Crystal & Space group & Functional & Theoretical smallest direct gap [eV] \\
\hline
HfPtS4 & P2/m & DFT-PBE & 0.958 \\